Simulation summary

Crystal & System & Functional & Remark & net per-cycle Cu growth at 200 °C [atoms/nm²] & net per-cycle Cu growth at 300 °C [atoms/nm²] & net per-cycle Cu growth at 400 °C [atoms/nm²] \\
\hline
thermal ALD of Cu on Cu(111) from [CuCl]3, then NH3, then H2 & doses: 10 Pa for 2 s then 100 Pa for 10 s then 100 Pa for 10 s, with 5 s purges & a mean-field microkinetic model on optB88-vdW//rev-vdW-DF2 (worse than guessing on published processes) & this model missed its lab check; growth may be false or begin too cold, as the functionals may put it too far downhill; self-limited growth & 0.94 & 7.1 & 7.5 \\